According to hybrid DFT (HSE06), Ag2HgSiS3Se [Cm] has a computed smallest direct gap of 1.539 eV.

According to PBEsol+D3(BJ), CH₃Cl [Cmc2₁] (external pressure of 6 GPa) has a computed band gap of 4.9 eV.

At the hybrid DFT (HSE06) level, Ni2AlGa [P4/mmm] shows a density of states within about 0.2 eV of the Fermi level of 0.291 states/eV per atom and a mean Fermi velocity of 9.443 10⁵ m/s.

According to hybrid DFT (HSE06), Pb2Ge3 [C2/m] (remark: doubtful: it includes the strain energy of another functional's geometry) has a formation energy of 0.2 eV per atom.